Simulation summary

Crystal; Symmetry; Case; Functional; Remark; Isotropic ⁷³Ge hyperfine coupling a [MHz]; Axial ⁷³Ge hyperfine coupling b (A∥ = a + 2b) [MHz]
zinc-blende SiGe; F-43m; P on Si's site next to interstitial H, an ordered alloy, charge +1, spin 1/2, about C3v symmetry, nucleus: Ge with 4 Si at 2.39 to 2.40 Å, 3.62 Å from the atom with the most spin, mean of 3 alike; hybrid DFT (HSE06); "this charge is never the stable one; the isotropic part lacks core polarization"; -11.7; -0.99
diamond-cubic Ge; Fd-3m; vacancy of Ge next to interstitial F, at the measured lattice, charge -2, spin 1/2, about C1 symmetry, nucleus: Ge with 4 Ge at 2.45 to 2.49 Å, 7.57 Å from the atom with the most spin; hybrid DFT (HSE06); "probably depends on the cell's size; sensitive to the k-mesh; the isotropic part lacks core polarization"; -10.2; -1.83
rutile GeO2; P42/mnm; F on O's site next to a vacancy of Ge, charge -2, spin 1/2, about Cs symmetry, nucleus: Ge with 6 O at 1.77 to 1.95 Å, 3.36 Å from the atom with the most spin, mean of 2 alike; r2SCAN on HSE06 geometries; the isotropic part lacks core polarization; 1.91; -0.07